DFT results

Compound & Case & Functional & Remark & Result \\
\hline
a Si dangling bond (backed by three C) near the interface of SiO2 on the polar faces of 4H-SiC & 0.8 Å into the 4H-SiC from interface 1, the Si face, (0001), of 4H-SiC against SiO2, total charge 0, reaction: Si-H + H′2 → Si-H′ + HH′ & HSE & one path at one site in one model; an end point may not be fully relaxed; the reactants have a lower arrangement; this method missed its lab check & relative energy of the initial configuration (zero: neutral passivated defect alone + gaseous H$_{2}$) 0.19 eV \\
a Ge dangling bond (backed by two Ge and one O) near the interface of Al2O3 on Ge(001) & 0.3 Å into the Ge from interface 2, the lower (001) face of Ge against Al2O3, total charge 0, reaction: Ge-H + H′2 → Ge-H′ + HH′ & r2SCAN+rVV10 & one path at one site in one model; not checked against measurements & relative energy of the initial configuration (zero: neutral passivated defect alone + gaseous H$_{2}$) 0.18 eV; relative energy of the final state (zero = neutral passivated site alone + H$_{2}$ gas) 0.18 eV \\